r2SCAN+rVV10 run on monolayer SnSSe on monolayer GaSe, Se-Sn-S from the bottom, in AbbA CaB stacking, sites lettered from the bottom, anions in capitals, strained to a common lattice (remark: not checked against measurements) finished: valence band maximum relative to the vacuum above (at 0.21 of the way from Γ to K) = -6.279 eV, share of the valence band maximum on layer 1 from the bottom = 89 %, share of the valence band maximum on layer 2 from the bottom = 11 %, conduction band minimum relative to the vacuum above (at M) = -5.422 eV, share of the conduction band minimum on layer 1 from the bottom = 1 %, share of the conduction band minimum on layer 2 from the bottom = 99 %